DFT results

We ran r²SCAN on ordered Bi2Se0.5S0.5 (space group Pc, #7) (remark: doubtful: it includes the strain energy of another functional's geometry) and found that its E_f is -0.02 eV atom⁻¹.

When ordered In0.5Ga0.5Sb (space group P3m1, #156) is calculated with SCAN, the E_f is -0.13 eV atom⁻¹.

When TlCuAl2O4 (thallium copper aluminum oxide) (space group P-6m2, #187) is calculated with WC (remark: doubtful: it includes the strain energy of another functional's geometry), the E_f is -2.04 eV atom⁻¹.

When BaTiO3 (P4mm) is measured, the formation enthalpy is -394.8 kcal/mol, or -3.424 eV/atom. When tetragonal perovskite BaTiO3 is calculated with LDA, the E_f is -3.76 eV atom⁻¹.

We ran MACE-MPA-0 (machine-learned potential) on NbReSSe3 (space group P3m1, #156) (remark: doubtful: it includes the strain energy of another functional's geometry) and found that its E_f is -0.48 eV atom⁻¹.

We ran r²SCAN on Ti3C2Si (space group P63/mmc) (remark: doubtful: it includes the strain energy of another functional's geometry) and found that its E_f is -0.96 eV atom⁻¹.

When MoAs (space group P63/mmc) is calculated with r²SCAN (remark: doubtful: it includes the strain energy of another functional's geometry), the E_f is -0.27 eV atom⁻¹.

We ran GGA-PBE on Zn3S2Se (space group P3m1, #156) (remark: doubtful: it includes the strain energy of another functional's geometry) and found that its E_f is -0.76 eV atom⁻¹.

We ran MACE-MPA-0 (machine-learned potential) on Pd2Cu2InGa (space group P-6m2) and found that its E_f is -0.29 eV atom⁻¹.

When intermetallic Ta4RuAl11 (space group C222, #21) is calculated with MACE-MPA-0 (machine-learned potential), the E_f is -0.34 eV atom⁻¹.

We ran PET-OMAD-S (machine-learned potential) on Zr3Si3Sb8 (space group P-6) and found that its E_f is 0.03 eV atom⁻¹.

When La2Ag4AlGa (space group R-3m) is calculated with GGA-PBE, the E_f is -0.28 eV atom⁻¹.